DFT results

According to DFT (PBEsol), Te substituting for Se (site 3 of 4) in a sheet of PtSSe (1 in 12) has a substitutional energy of 0.2 eV.

At the r2SCAN+SOC level, Zn replacing Cd (Zn_Cd) in ordered Mg0.25Cd0.5Hg0.25Te [#38] (1 in 8) (remark: doubtful: it includes the strain energy of another functional's geometry) shows a substitutional energy of 0.1 eV.